Computed values

Formula & System & Theory & Remark & Reaction energy E$_{rxn}$, non-interacting separate adsorbates [eV] \\
\hline
reaction SiH3CH3* → SiH2CH3* + H* on Si-terminated tetragonal MoSi2(112) precovered with 3.6 (Cp) per nm² & surface cell area 1.65 nm² & optB88-vdW//rev-vdW-DF2 & not checked against measurements; the layer rearranges into a higher form than its reference, and a lower one may exist; the search may have missed a lower arrangement of the layer & 0.17 \\
the reaction C2H2* → 2 CH* on Si-terminated HfSi(210) (axes b < c < a) & - & rev-vdW-DF2 & not checked against measurements & 0.03 \\
scission of surface-bound CCN into surface-bound CN and a carbon adatom on the Al/Co termination of CoAl(110) & - & RPBE//rev-vdW-DF2 & not checked against measurements & -0.23 \\
CH$_3$CH$_2$CH$_3$(a) → CH$_3$CH$_2$CH$_2$(a) + H(a) on CoSi$_2$(110)-Co/Si & - & optB88-vdW//rev-vdW-DF2 & not checked against measurements & 0.10 \\